First-principles data

Within DFT (LDA), PI3 (phosphorus triiodide) (space group R-3) (under 8 GPa pressure) is found to have a computed minimum direct energy gap of 1.388 eV.